DFT results

CdBi$_2$S$_4$ (space group R$\bar{3}$m) by vdW-DF3-opt2 => calculated E$_g$^dir 0.976 eV
Cs$_2$BaF$_4$ (space group I4/mmm) by DFT-HSE06 => calculated E$_g$^dir 7.039 eV
K2AgCuTe2 (space group P-6m2) by DFT-HSE06 => calculated E$_g$^dir 1.296 eV, directionally averaged hole effective mass (harmonic mean) 0.227 m_0
SnO2 (space group Fd-3m) by TASK => calculated E$_g$^dir 3.662 eV; vs measured: SnO2 (P42/mnm): band gap 3.6 eV (bulk)
MgHgZn4Te6 (space group P3m1) by DFT-HSE06 => calculated E$_g$^dir 1.383 eV
PbAg$_2$GeS$_3$Se (space group P2$_1$) by B1WC => calculated E$_g$^dir 1.897 eV
ZnMgSe$_2$ (space group Pmc2$_1$) by GLLB-SC => calculated E$_g$^dir 3.370 eV
C$_{26}$H$_{16}$O$_2$ (space group P2$_1$/c), at 1 GPa by SCAN0 => calculated E$_g$^dir 3.251 eV
Cs$_2$PdF$_3$Br (space group Amm2) by DD-r²SCANH => calculated E$_g$^dir 5.613 eV
GaAl$_2$BN$_4$ (space group P2/m) by DFT (LDA) => calculated E$_g$^dir 2.242 eV
C$_{12}$H$_{14}$Ru (space group P2$_1$2$_1$2$_1$) by r²SCAN+SOC => calculated E$_g$^dir 3.287 eV
PbN3Br (space group P21/m, no. 11), fixed PbN3Cl cell by DFT-r2SCAN => calculated E$_g$^dir 3.262 eV
Zn$_2$TlAlCl$_4$ (space group Cm), on the lattice of Hg2TlAlCl4 by DFT-PBEsol => calculated E$_g$^dir 0.728 eV
Mg2Pb3S3Se2 (space group R-3m) by DFT-PBEsol => calculated E$_g$^dir 0.712 eV
FrLi$_3$S$_2$ (space group P$\bar{3}$m1) by DFT-r2SCAN => calculated E$_g$^dir 3.165 eV
Rb$_2$K$_2$AgAuAs$_2$ (space group Pm), on the lattice of Rb2K2AgAuP2 by DFT-HSE06 => calculated E$_g$^dir 1.748 eV